Calculated properties

| Formula | Theory | Remark | Log10 of the backward rate constant in s⁻¹ (300 °C, per site at unit coverages) |
|---|---|---|---|
| SiCl(CH$_3$)$_2$* → Si(CH$_3$)$_2$* + Cl* on Mo(110) | harmonic transition-state theory on r2SCAN+rVV10//rev-vdW-DF2 | the same calculation in rev-vdW-DF2 missed its lab check on barriers; no saddle was found on the path; a reactant or product has no intact minimum | 5.5 |